First-principles data

zinc-blende AlAs in F-43m was studied in PBE+D3(BJ), where its empirically estimated Vickers hardness equals 6.069 GPa, its isotropic aggregate VP equals 5.848 km/s, its polycrystalline transverse sound velocity equals 3.293 km/s and its Debye temperature (elastic) equals 384.5 K. Experiment gives AlAs (F-43m) a microindentation hardness of 5 GPa (sphalerite, 50 g load), a longitudinal speed of sound of 5.7 km/s (approximate, derived from GaAs/AlAs superlattice line frequencies with elastic model, along growth axis, Raman folded acoustic phonons) and a Debye temperature of 400 K (sphalerite).
cubic GaSb was studied in r2SCAN, where its empirically estimated Vickers hardness equals 4.812 GPa, its isotropic aggregate VP equals 4.144 km/s, its polycrystalline transverse sound velocity equals 2.406 km/s and its Debye temperature (elastic) equals 259.1 K. Experiment gives GaSb (F-43m) a hardness of 450 kgf/mm², or 4.41 GPa (zincblende), a longitudinal speed of sound of 4.3 km/s, a transverse speed of sound of 2.52 km/s and a Debye temperature of 266 K (referred to 0 K).